DFT results

Hf2NbS3Te3 [#156], Ta_Nb, 1 of 4 replaced by HSE06+D3(BJ) -> substitutional energy 0.09 eV
In2AlN3 [#156], S_N (site 2 of 6), 1 of 18 replaced by GGA-PBEsol (remark: doubtful) -> substitutional energy 0.55 eV
HfTa5C6 [#164], V_C[0] (site 2 of 3), 48-atom simulation cell by HSE -> density of states N(E) averaged over approximately E_F ± 0.4 eV 0.253 states/eV per atom
VPt4SSe9 [P3m1], neutral Pt vacancy (site 2 of 4), 45-atom cell by r2SCAN+D3(BJ)-ATM -> density of states N(E) averaged over approximately E_F ± 0.4 eV 0.400 states/eV per atom, spin polarisation near the Fermi level 31.97 %, net magnetic moment of the simulation cell (spin only) 5.533 μB, maximum site-projected spin moment 1.753 μB